Simulation summary

Crystal, Case, Functional, Remark, Quadrupole coupling C_Q of ²H [MHz], Field-gradient asymmetry η
amorphous indium gallium oxide with an atomic In:Ga ratio of 2:1, "H atom (neighbours Ga at 1.90 Å (which has 4 O), In at 1.95 Å (4 O), In at 2.43 Å (5 O); nearest O at 2.47 and 2.51 Å) at an O vacancy holding one H (charge +1; as H on metal; the missing O was bonded to 2 In and 1 Ga; nearest metals Ga at 2.0 Å, In at 2.1 Å, In at 2.2 Å, In at 3.4 Å and In at 3.6 Å)", LAK on r²SCAN geometries, "such values missed their lab check, which had only other elements; a learned potential made the glass; includes a lasting rearrangement of the glass", 0.030, 0.86
amorphous indium zinc oxide with an atomic In:Zn ratio of 5:1, "H atom (neighbours In at 1.74 Å (which has 5 O), In at 1.83 Å (5 O); nearest O at 2.52 and 2.60 Å) at interstitial H (charge -1; as H on metal; nearest metals In at 1.7 Å, In at 1.8 Å, In at 2.7 Å, Zn at 3.4 Å and Zn at 3.6 Å)", HSE06 on r²SCAN geometries, "such values missed their lab check, which had only other elements; a learned potential made the glass; usually not the lowest form at this charge", 0.101, 0.17
non-crystalline In–Ga–Zn oxide with [In]:[Ga]:[Zn] = 5:1:6, "H atom (of a hydroxyl; nearest O at 0.967 and 2.63 Å; its O has Zn at 2.04 Å (which has 4 O), Ga at 2.15 Å (5 O), In at 2.31 Å (5 O)) at interstitial H (charge -1; as a hydroxyl; nearest metals Zn at 2.5 Å, Zn at 2.6 Å, Ga at 2.7 Å, In at 2.7 Å and In at 2.8 Å)", LAK on r²SCAN geometries, "such values missed their lab check, which had only other elements; a learned potential made the glass; it may ionize in a larger cell; metals trap two of the electrons, and in HSE06 such forms are almost never as stable as charge +1; includes a lasting rearrangement of the glass", 0.296, 0.04
amorphous indium zinc oxide with an atomic In:Zn ratio of 1:1, "H atom (of a hydroxyl; nearest O at 0.978 and 1.98 Å; its O has In at 2.16 Å (which has 6 O), In at 2.22 Å (5 O)) at interstitial H (charge -1; as a hydroxyl; nearest metals Zn at 2.5 Å, In at 2.6 Å, In at 2.8 Å, Zn at 2.8 Å and In at 3.5 Å)", HSE06 on r²SCAN geometries, "such values missed their lab check, which had only other elements; a learned potential made the glass; it may ionize in a larger cell; metals trap two of the electrons, and in HSE06 such forms are almost never as stable as charge +1; includes a lasting rearrangement of the glass", 0.258, 0.03